Calculated properties

We ran r²SCAN+rVV10 on the (010) surface plane of lithium phosphide (LiP) (space group P2_1/c) (12.3 Å thick film) and found that its γ_surf is 0.9 J/m².